DFT results

GGA-PBEsol run on As1 Np1 S1 [P4/nmm, #129] finished: length of lattice vector a = 3.797 Å, cell parameter along the c axis = 7.933 Å, crystal density = 9.989 g cm⁻³, mean nearest-neighbor separation = 2.717 Å, shortest S–X distance (X in the first shell) = 2.733 Å, largest S–ligand distance in the first coordination shell = 2.736 Å [lab value: a = 3.883, c = 8.344 Å (ZrSiS type)]